Calculated properties

[DFT-HSE06] HfO₂ (Pca2₁, no. 29), oxygen–titanium complex (Oᵢ–Ti_Hf), charge -1, spin 1/2, about C1 symmetry, nucleus: O with 3 Hf at 2.06 to 2.15 Å, 2.44 Å from the atom with the most spin (remark: this charge is never the stable one; the electron may be partly the host's own): isotropic ¹⁷O hyperfine constant A_iso = -7.59 MHz, ¹⁷O anisotropic hfi parameter (A∥ − a)/2 = -6.37 MHz, ¹⁷O quadrupolar coupling constant CQ = 2.01 MHz, ηQ = 0.21, Voronoi spin population of the atom = 0.034 electrons, s-orbital spin population in the atom's PAW sphere = 0.001 electrons
[PBEsol ΔSCF on r2SCAN+rVV10 geometries] (101) face of alpha-cristobalite SiO₂ carrying 4.9 hydroxyls per square nanometre as single silanols, C atom (in a molecule with no bond to the surface; bonded to 4 C; one of 2 alike) of intact adsorbed 2,2,6,6-tetramethyl-3,5-heptanedione (enol), θ = 0.61 nm⁻² (remark: not checked against measurements): core-level C 1s binding-energy shift (relative to C bonded to 4 C in gaseous Hthd, a mean over 2 such atoms) = 0.15 eV